Crystal & Space group & Functional & Formation energy per atom [eV per atom] \\
\hline
TaNiP & P-62m & r2SCAN & -0.7 \\
B$_{2}$O$_{6}$SnTi & R$\bar{3}$, #148 & r2SCAN & -2.5 \\
Fe$_{9}$Ga$_{7}$O$_{24}$ & P1, #1 & r2SCAN & -1.8 \\
HfCd & P4/nmm & r2SCAN+rVV10 & -0.1 \\